First-principles data

When a phosphorus-for-silicon substitution in β-Si3N4 in P6_3/m (net spin 0 μB at charge +1 and 1 μB at charge 0) is calculated with DD-r2SCAN (remark: one charge is never the lowest (negative U); such values missed their lab check), the emission FWHM at 0 K for hole capture in charge state 0 is 0.90 eV.

When a hafnium vacancy in monoclinic HfO2 (net spin 1 μB at charge -3 and 0 μB at charge -4) is calculated with DD-r2SCAN (remark: one charge is never the lowest (negative U); such values missed their lab check), the luminescence band width at 0 K for capture of an electron by the defect with charge -3 is 0.61 eV.

We ran HSE on Au on Si's site in 4H-SiC in P63mc (on the hexagonal site of Si, net spin 1 μB at charge -2 and 0 μB at charge -3) (remark: such values missed their lab check) and found that its emission FWHM at 0 K for hole capture in charge state -3 is 0.34 eV.

When substitutional zinc in diamond cubic Si in Fd-3m (net spin 1 μB at charge -1 and 0 μB at charge -2) is calculated with HISS (remark: this level is far from its measurements; such values missed their lab check), the luminescence band width at 0 K for capture of an electron by the defect with charge -1 is 0.18 eV and the emission FWHM at 0 K for hole capture in charge state -2 is 0.15 eV.